{"compound": "PrMgGa", "space_group": "P-62m, hexagonal", "method": "r²SCAN", "elastic shear modulus [GPa]": 41.7, "E-modulus [GPa]": 101, "Poisson ratio (ν)": 0.21, "mass per unit volume [g/cm³]": 5.27, "bulk modulus under hydrostatic loading [GPa]": 57.6, "elastic anisotropy (universal index)": 0.39}
{"compound": "C8H10Br2Cl4N6O2Pd", "space_group": "P-1, triclinic", "method": "r2SCAN+rVV10", "elastic shear modulus [GPa]": 7.2, "E-modulus [GPa]": 19.0, "Poisson ratio (ν)": 0.31, "mass per unit volume [g/cm³]": 2.41, "bulk modulus under hydrostatic loading [GPa]": 14.7, "elastic anisotropy (universal index)": 4.4}
{"compound": "MnGaNbO6", "space_group": "P4_2nm, tetragonal", "method": "r2SCAN+U", "elastic shear modulus [GPa]": 113, "E-modulus [GPa]": 292, "Poisson ratio (ν)": 0.29, "mass per unit volume [g/cm³]": 5.61, "bulk modulus under hydrostatic loading [GPa]": 227, "elastic anisotropy (universal index)": 1.3}
{"compound": "Hf5Sb9", "space_group": "P4/n, tetragonal", "method": "r²SCAN", "elastic shear modulus [GPa]": 50.4, "E-modulus [GPa]": 128, "Poisson ratio (ν)": 0.27, "mass per unit volume [g/cm³]": 9.76, "bulk modulus under hydrostatic loading [GPa]": 91.7, "elastic anisotropy (universal index)": 0.32}
{"compound": "Ba3SiF", "space_group": "C2/m, monoclinic", "method": "r2SCAN+rVV10", "elastic shear modulus [GPa]": 9.9, "E-modulus [GPa]": 25.1, "Poisson ratio (ν)": 0.26, "mass per unit volume [g/cm³]": 4.18, "bulk modulus under hydrostatic loading [GPa]": 16.6, "elastic anisotropy (universal index)": 1.4}
{"compound": "La5Sn2Ge", "space_group": "Pbam, orthorhombic", "method": "r²SCAN", "elastic shear modulus [GPa]": 24.6, "E-modulus [GPa]": 63.1, "Poisson ratio (ν)": 0.28, "mass per unit volume [g/cm³]": 6.22, "bulk modulus under hydrostatic loading [GPa]": 47.8, "elastic anisotropy (universal index)": 0.59}
{"compound": "GeAsP", "space_group": "P2_1, monoclinic", "method": "r2SCAN+rVV10", "elastic shear modulus [GPa]": 29.0, "E-modulus [GPa]": 67.9, "Poisson ratio (ν)": 0.17, "mass per unit volume [g/cm³]": 4.40, "bulk modulus under hydrostatic loading [GPa]": 25.3, "elastic anisotropy (universal index)": 3.2}
{"compound": "Sr2CoPdO5", "space_group": "Cmc21", "method": "r2SCAN+U", "elastic shear modulus [GPa]": 47.4, "E-modulus [GPa]": 118, "Poisson ratio (ν)": 0.25, "mass per unit volume [g/cm³]": 5.98, "bulk modulus under hydrostatic loading [GPa]": 75.2, "elastic anisotropy (universal index)": 1.3}
{"compound": "Ca2MnNi4Ge3", "space_group": "P-4m2", "method": "r²SCAN", "elastic shear modulus [GPa]": 40.3, "E-modulus [GPa]": 107, "Poisson ratio (ν)": 0.33, "mass per unit volume [g/cm³]": 6.05, "bulk modulus under hydrostatic loading [GPa]": 104, "elastic anisotropy (universal index)": 0.40}
{"compound": "GdFeSi", "space_group": "P4/nmm, tetragonal", "method": "r²SCAN", "elastic shear modulus [GPa]": 51.8, "E-modulus [GPa]": 129, "Poisson ratio (ν)": 0.24, "mass per unit volume [g/cm³]": 7.23, "bulk modulus under hydrostatic loading [GPa]": 83.3, "elastic anisotropy (universal index)": 1.1}
{"compound": "Y5Fe2Te2", "space_group": "Cmcm", "method": "r2SCAN+rVV10", "elastic shear modulus [GPa]": 37.4, "E-modulus [GPa]": 93.6, "Poisson ratio (ν)": 0.25, "mass per unit volume [g/cm³]": 5.91, "bulk modulus under hydrostatic loading [GPa]": 62.4, "elastic anisotropy (universal index)": 0.15}
{"compound": "Hf2V2Rh", "space_group": "I4/mmm, tetragonal", "method": "r²SCAN", "elastic shear modulus [GPa]": 60.3, "E-modulus [GPa]": 158, "Poisson ratio (ν)": 0.31, "mass per unit volume [g/cm³]": 11.1, "bulk modulus under hydrostatic loading [GPa]": 138, "elastic anisotropy (universal index)": 0.07}
{"compound": "CaCu3Ge4O12", "space_group": "Im-3, cubic", "method": "r²SCAN", "elastic shear modulus [GPa]": 140, "E-modulus [GPa]": 350, "Poisson ratio (ν)": 0.25, "mass per unit volume [g/cm³]": 6.30, "bulk modulus under hydrostatic loading [GPa]": 235, "elastic anisotropy (universal index)": 0.01}
{"compound": "Zr5Ga2C3", "space_group": "R-3m, rhombohedral", "method": "r²SCAN", "elastic shear modulus [GPa]": 104, "E-modulus [GPa]": 253, "Poisson ratio (ν)": 0.21, "mass per unit volume [g/cm³]": 6.46, "bulk modulus under hydrostatic loading [GPa]": 146, "elastic anisotropy (universal index)": 0.06}
{"compound": "SrRh3", "space_group": "R-3m, rhombohedral", "method": "r²SCAN", "elastic shear modulus [GPa]": 38.6, "E-modulus [GPa]": 105, "Poisson ratio (ν)": 0.36, "mass per unit volume [g/cm³]": 9.01, "bulk modulus under hydrostatic loading [GPa]": 127, "elastic anisotropy (universal index)": 1.9}
{"compound": "Rb3Au7", "space_group": "Cmmm", "method": "r²SCAN", "elastic shear modulus [GPa]": 17.2, "E-modulus [GPa]": 46.8, "Poisson ratio (ν)": 0.36, "mass per unit volume [g/cm³]": 9.86, "bulk modulus under hydrostatic loading [GPa]": 53.4, "elastic anisotropy (universal index)": 1.6}
{"compound": "C14H21NO", "space_group": "P21", "method": "r2SCAN+rVV10", "elastic shear modulus [GPa]": 5.3, "E-modulus [GPa]": 13.8, "Poisson ratio (ν)": 0.31, "mass per unit volume [g/cm³]": 1.27, "bulk modulus under hydrostatic loading [GPa]": 11.8, "elastic anisotropy (universal index)": 3.0}
{"compound": "Hf3NiAl2C", "space_group": "Fd-3m, cubic", "method": "r²SCAN", "elastic shear modulus [GPa]": 119, "E-modulus [GPa]": 288, "Poisson ratio (ν)": 0.21, "mass per unit volume [g/cm³]": 10.2, "bulk modulus under hydrostatic loading [GPa]": 166, "elastic anisotropy (universal index)": 0.01}
{"compound": "CaRhPdSn", "space_group": "F-43m, cubic", "method": "r²SCAN", "elastic shear modulus [GPa]": 21.3, "E-modulus [GPa]": 60.0, "Poisson ratio (ν)": 0.41, "mass per unit volume [g/cm³]": 8.38, "bulk modulus under hydrostatic loading [GPa]": 112, "elastic anisotropy (universal index)": 5.8}
{"compound": "YbRuB4", "space_group": "Pbam, orthorhombic", "method": "r²SCAN", "elastic shear modulus [GPa]": 188, "E-modulus [GPa]": 440, "Poisson ratio (ν)": 0.17, "mass per unit volume [g/cm³]": 8.88, "bulk modulus under hydrostatic loading [GPa]": 222, "elastic anisotropy (universal index)": 0.04}
{"compound": "Ta3NbCo2", "space_group": "Fmm2", "method": "r²SCAN", "elastic shear modulus [GPa]": 78.0, "E-modulus [GPa]": 210, "Poisson ratio (ν)": 0.35, "mass per unit volume [g/cm³]": 13.6, "bulk modulus under hydrostatic loading [GPa]": 230, "elastic anisotropy (universal index)": 0.47}
{"compound": "Ag2Ni2F7", "space_group": "Fd-3m, cubic", "method": "r2SCAN+U", "elastic shear modulus [GPa]": 30.8, "E-modulus [GPa]": 84.0, "Poisson ratio (ν)": 0.36, "mass per unit volume [g/cm³]": 5.66, "bulk modulus under hydrostatic loading [GPa]": 104, "elastic anisotropy (universal index)": 0.01}
{"compound": "NbNiAuZn", "space_group": "P4mm, tetragonal", "method": "r²SCAN", "elastic shear modulus [GPa]": 49.7, "E-modulus [GPa]": 136, "Poisson ratio (ν)": 0.37, "mass per unit volume [g/cm³]": 11.7, "bulk modulus under hydrostatic loading [GPa]": 170, "elastic anisotropy (universal index)": 2.0}
{"compound": "Ca2Rh4Ga3Ge", "space_group": "P-4m2", "method": "r²SCAN", "elastic shear modulus [GPa]": 30.7, "E-modulus [GPa]": 84.6, "Poisson ratio (ν)": 0.38, "mass per unit volume [g/cm³]": 7.11, "bulk modulus under hydrostatic loading [GPa]": 117, "elastic anisotropy (universal index)": 0.11}